## NaMg4Sc in F-43m
DFT (PBEsol) results
DOS within ~0.4 eV of EF: 0.804 states/eV per atom

## rhombohedral Ti₃HfCN₃ in R3m, #160
DFT (PBEsol) results
DOS within ~0.4 eV of EF: 0.343 states/eV per atom

## monoclinic TaMo₃N₄ in C2/m, #12
optB86b-vdW results
DOS within ~0.4 eV of EF: 0.439 states/eV per atom

## TiMn₂ Laves phase
DFT (PBEsol) results
DOS within ~0.4 eV of EF: 1.293 states/eV per atom